According to r2SCAN+rVV10, the reaction [C8H17S]* + Mo(CO)6 → [C8H17S]Mo(CO)5* + CO at a full inhibitor layer of 1-octanethiol (bound by OctSH + OH* → C8H17S* + H2O; 4.5 per nm²), less one molecule per cell, on amorphous Al2O3 surface with an OH density of 7.2 nm⁻² (1.11 nm² supercell) (remark: an unconfirmed saddle; one patch of a glass that a learned potential made; the slab has a lower form) has a reacting Mo···S separation at the transition state of 3.24 Å and a reacting Mo···C separation at the transition state of 2.43 Å.
According to r2SCAN+rVV10, the reaction [C4H9S]* + Mo(MeCp)(CO)2(NO) → [C4H9S]Mo(MeCp)(CO)(NO)* + CO (Mo(MeCp)(CO)2(NO) = dicarbonyl(methylcyclopentadienyl)(nitrosyl)molybdenum) at a full inhibitor layer of butanethiol (bound by BuSH → C4H9S* + ½ H2; 5.6 per nm²), less one molecule per cell, on clean (100) surface of TiN (1.78 nm² supercell) (remark: an unconfirmed saddle; other bonds change too; the reference layer relaxed to a lower form) has a reacting Mo···S separation at the transition state of 2.57 Å and a reacting Mo···C separation at the transition state of 2.28 Å.